Calculated properties

- orthorhombic LaY3Sb4 in Cmmm, #65: r²SCAN+rVV10 bulk modulus B 63 GPa
- FeNbO4 in C2/m, (001) surface: HSE06, as a correction to r²SCAN+rVV10 IP (HSE06) 7.67 eV, hybrid-functional (HSE06) electron affinity at the most stable facet 4.01 eV
- Zn2AlO2N in Cmc21: HSE06 hybrid DFT HSE06 conduction-band effective mass in the light-mass direction 0.28 mₑ, HSE06 electron effective mass along the heaviest direction 0.33 mₑ, assured m*_DOS,e (HSE06) 0.30 mₑ, minimum vertical separation between the two lowest conduction bands near the CBM (HSE06, up to 5 eV) 3.25 eV
- orthorhombic Sc3Rh2Ga9 in Immm, #71: r2SCAN meta-GGA magnetization M 0.00 Bohr magnetons per atom
- tetragonal In2SnTe in I-42d, #122, share: 50: HSE06 with 50% exact exchange energy gap E_g from HSE06 with a mixing parameter of 50% 0.98 eV
- tetragonal TiNiRh2 in P4/mmm, #123: r2SCAN meta-GGA density 9.87 g/cc, energy above the lowest-energy combination of other phases 3 meV atom⁻¹, cohesive energy (E_coh) 5.67 eV/atom, electronic density of states at the Fermi level N(E_F) 0.79 per eV per atom
- monoclinic LiLuCl4 in P2/c, #13: r²SCAN+U ΔSCF, scaled to measurement estimated position of the lowest-energy 4f–5d absorption of trivalent cerium 3.66 eV
- cubic Y16Rh15Sn in Fm-3m, #225, (110) face: r2SCAN meta-GGA E_surf 1.28 J m-2